According to HSE06-D3(BJ)//r²SCAN+rVV10, the reaction Ge2H6(g) → GeH3* + GeH3* (dissociative adsorption) at two neighbouring rebonded atoms at a step's foot (bare Si and bare Si) on otherwise H-passivated Si(001)-2×1 surface with rebonded SB steps (4.73 nm² cell) (remark: r2SCAN+rVV10 missed its lab check on barriers) has a forward reaction barrier from the adsorbed state of 0.39 eV, a transition state energy with respect to the isolated reactants of -0.24 eV and an overall reaction barrier, maximum energy rise from any state to a subsequent state of 0.39 eV.

According to ωB97M-V//r²SCAN+rVV10 with a CCSD(T) cluster correction, the reaction O-SiH3* + NH3 → O-SiH2(NH2)* + H2 (co-reactant's ligand exchange; following O-H* + SiH3(NiPr2) → O-SiH3* + HNiPr2; the grafted Si is bonded to one O of the surface) on alpha-cristobalite SiO$_{2}$ (101) surface, single silanol coverage 4.9 /nm² (1.63 nm² cell) (remark: r2SCAN+rVV10 missed its lab check on barriers; a higher saddle may lie on the way) has a forward reaction barrier from the adsorbed state of 1.52 eV, a transition state energy with respect to the isolated reactants of 0.87 eV and an E$_{a}$,rev (from adsorbed products) of 1.80 eV.